DFT results

When PdMg$_{3}$ in P6$_{3}$cm is calculated with r2SCAN, the superconducting critical temperature T$_{c}$ at μ* = 0.10 is 0.19 K and the superconducting critical temperature T$_{c}$ at μ* = 0.16 is 0.00 K.

When Cu$_{3}$Ni in I4/mmm is calculated with r2SCAN, the superconducting critical temperature T$_{c}$ at μ* = 0.10 is 0.00 K and the superconducting critical temperature T$_{c}$ at μ* = 0.16 is 0.00 K.

We ran PBEsol+SOC on V$_{3}$Ta$_{2}$Si in P6$_{3}$/mmc and found that its superconducting critical temperature T$_{c}$ at μ* = 0.10 is 9.8 K and its superconducting critical temperature T$_{c}$ at μ* = 0.16 is 5.6 K.

When In$_{8}$Mg$_{3}$Sr$_{3}$ in Immm is calculated with r2SCAN, the superconducting critical temperature T$_{c}$ at μ* = 0.10 is 0.31 K and the superconducting critical temperature T$_{c}$ at μ* = 0.16 is 0.00 K.